AgSnO(PO4) (C2/c, #15), Ag antisite on the Sn site (Ag_Sn); r2SCAN with HSE06 band edges; unpaired electrons (charge 0) 1; unpaired electrons (charge -1) 0.00; unpaired electrons (charge -2) 1
Co2Al5 (P6_3/mmc, #194), dilute Fe dopant; r²SCAN (remark: it replaces Co); heat of solution at saturation 0.15 eV; change of volume 0.5 Å³ per solute atom